DFT results

compound, space group, functional, result
orthorhombic SrAg2ZnSn, #44, r2SCAN, density of states at the Fermi energy 0.30 per eV per atom
hexagonal NaPt2Se3, #186, r2SCAN shifted to the HSE06 gap, calculated absorption onset energy minus bandgap 0.12 eV; direct absorption onset at α = 10 μm⁻¹ 1.94 eV; α_dir(589 nm) 30 per μm; η_max of an ideal 0.5 μm thick solar cell (direct transitions only) 25.8 %
Fe2Si, P4/mmm, r2SCAN, mean atomic volume 10.7 Å³/atom
monoclinic NaTl2In3Cl6, #12, HSE06, "calculated lowest direct bandgap 2.33 eV; calculated electronic band gap E_g with SOC included 1.98 eV; calculated direct gap E_g,dir with spin-orbit coupling included 2.24 eV"